Simulation summary

At the r²SCAN+SOC level, a CaTaN2(10-10) slab (space group No. 166) (5.4 Å thick layer) shows a density of electronic states g(E) within roughly 0.2 eV on either side of the Fermi level of 0.330 states/eV per atom.
According to r²SCAN+SOC, a Ti3Rh2Pd(110) slab (space group No. 123) (4.1 Å thick layer) has a density of electronic states g(E) within roughly 0.2 eV on either side of the Fermi level of 1.105 states/eV per atom.